Computed values

When SnZnAs₂ (space group P3m1) is calculated with DFT (LDA), the bulk modulus B0 is 63 GPa.
When a neutral Te-on-Ag antisite in AgInTe2 (space group R-3m) (28-atom cell, from the pure elements) is calculated with PET-OMat-S (machine-learned potential), the defect formation energy is 0.27 eV.